Calculated properties

B3LYP-D4/C-PCM gives the fourth first-order saddle point for rupture of the Zr-O bond of the Zr(OH)3-OZr(OH)3 cluster (a model of ZrO2) by HF2⁻ in aqueous solution (1 further explicit water, etchant at 1 mol/L, a path on which the metal first binds the new group; at this point: Zr-O breaks) a length of the Zr–O bond to the leaving group of 3.205 Å and an imaginary frequency (absolute value) of 101 cm⁻¹.

DFT-r2SCAN gives a Ga atom (bonded to 4 O; to 5 O without the defect; 2.10 Å from the defect) at an O vacancy (charge 0; the missing O was bonded to 3 Ga; nearest metals Ga at 2.1 Å, Ga at 2.1 Å, Ga at 2.3 Å, Ga at 3.0 Å and Ga at 3.2 Å) in amorphous form of Ga2O3 (remark: not checked against measurements; a learned potential made the glass; with the core hole its sign may differ) an initial-state contribution to the Ga 1s binding energy shift from the average over Ga atoms in the defect-free film of 0.19 eV and an initial-state Ga 1s core-level shift (CLS) from the same atom's binding energy in the pristine structure of 0.44 eV.

DD-PBE0 on HSE06 geometries gives a vanadium atom occupying a Zr lattice site in monoclinic ZrO2 (charge -2, spin 3/2, about C1 symmetry, nucleus: V with 6 O at 2.05 to 2.30 Å, part of the defect and with the most spin) (remark: not checked against measurements) a vanadium-51 quadrupolar coupling C_Q of 1.11 MHz.

RPBE//rev-vdW-DF2 gives CH3 adsorbed on Al-terminated RuAl(100) precovered with 2.5 ethylcyclopentadienyl (EtCp) per nm² (simulation cell of 1.61 nm² in the surface plane) (remark: the same calculation in rev-vdW-DF2 missed its lab check on clean surfaces; the layer rearranges into a higher form than its reference, and a lower one may exist; the search may have missed a lower arrangement of the layer; the clean surface's cell may differ in width) a change in adsorption energy relative to the clean surface (positive = weaker binding) of 1.03 eV.

r²SCAN on HSE06 geometries predicts that a complex of an In atom occupying a Hf lattice site and a N atom occupying an O lattice site (In_Hf–N_O) in monoclinic HfO2 (P2_1/c) (charge +1, spin 1/2, on the O site with 3 Hf at a mean 2.08 Å, about C1 symmetry, nucleus: O with 3 Hf at 2.05 to 2.11 Å, 2.7 Å from the atom with the most spin) (remark: in a test radical the isotropic part was over 25% off the all-electron value) has an isotropic part of the ¹⁷O hyperfine tensor of -11.1 MHz and an axial component of the ¹⁷O hyperfine tensor, (A∥ − A_iso)/2 of -5.70 MHz.

harmonic transition-state theory on optB88-vdW//rev-vdW-DF2 predicts that the formation of Rh(CO)2* and CH2CHCH2* from Rh(CH2CHCH2)(CO)2* on the (211) facet of Rh already carrying 1.9 CH2CHCH2* per nm² (simulation cell of 1.07 nm² in the surface plane) (remark: the same calculation in rev-vdW-DF2 missed its lab check on clean surfaces' barriers; the layer rearranges into a higher form than its reference, and a lower one may exist; may be too fast, as any rise to the separated fragments isn't counted) has a log10(k_f/s⁻¹) at 200 °C of 12.1, a log10(k_f/s⁻¹) at 300 °C of 12.2, a log10(k_f/s⁻¹) at 400 °C of 12.3 and a log10 of the reactive sticking coefficient at 300 °C, neglecting site blocking by the layer of 0.0.

DD-r²SCAN predicts that a complex of B at a substitutional site and S at a substitutional site (B_Si–S_Si) in diamond cubic Si (Fd-3m) (M_tot = 0 μ_B at q = +1, M_tot = 1 μ_B at q = 0) (remark: such barriers missed their lab check, and real ones can be far lower) has a Marcus activation energy for electron capture by the defect in charge state +1 of 0.62 eV.

HISS gives a Cu atom occupying a Si lattice site (Cu_Si) in zincblende SiGe (ordered compound, not a random alloy, M_tot(q = 0) = 1 μB, M_tot(q = -1) = 0 μB) (remark: the spin is unsure; a lower electronic state was found; such values missed their lab check) a vertical luminescence energy for conduction-band electron capture, initial defect charge 0 of 0.70 eV, a vertical absorption energy for exciting an electron from the defect at charge -1 to the conduction band of 1.07 eV, a vertical PL energy, valence band hole captured by the defect at q = -1 of 0.29 eV and a vertical photoionization energy for hole emission from charge state 0 of 0.65 eV.